Simulation summary

According to DFT (r2SCAN), an O atom (neighbours Ga at 1.85 Å (which has 4 O), Zn at 2.00 Å (4 O), In at 2.09 Å (6 O), Zn at 2.14 Å (5 O); 2.42 Å from the defect) at interstitial H (charge -1; as H on metal; nearest metals Zn at 1.6 Å, Zn at 1.7 Å, Ga at 2.5 Å, Ga at 2.8 Å and In at 3.5 Å) in amorphous InGaZnO4 (a-InGaZnO4) (remark: not checked against measurements; a learned potential made the glass; usually not the lowest form at this charge; includes a lasting rearrangement of the glass; without the cell's charged background, about 0.2 eV higher per unit of positive charge; with the core hole its sign may differ) has an initial-state O 1s binding-energy shift (relative to its element's mean in the defect-free film) of -0.14 eV and an initial-state O 1s binding-energy shift (relative to the same atom without the defect) of -0.89 eV.